Simulation summary

compound, space group, method, remark, ΔH_mix relative to La₂Ni₂Sn (P4/mbm) and Lu₂Ni₂Sn (P4/mbm) [meV per atom]
LaLu₃Ni₄Sn₂, Amm2, MS0, doubtful: it includes the strain energy of another functional's geometry, 19.13